compound  symmetry  system  theory  remark  net spin moment [μ_B/atom]
orthorhombic TiCo5  Cmmm  -  PBEsol  -  0.88
Heusler FeCo2In  Fm-3m  -  TM  -  1.28
monoclinic Fe5Ga  C2/m  -  r²SCAN  -  2.09
orthorhombic TiCu  Pmmm  constrained to the TiIr lattice  HISS  -  0.66
cubic strontium nickelate  Pm-3m  -  PBEsol+U  doubtful  0.00
hexagonal FeCo4Mn  P6/mmm  +2.4% strain along [0001], no Poisson relaxation  PBEsol+SOC  doubtful  0.67
hexagonal Cd2MnS3  P63mc  -  r2SCAN+rVV10  not the ground state  0.83
cubic ZrFe5  F-43m  P = 5 GPa  optB88-vdW  -  1.64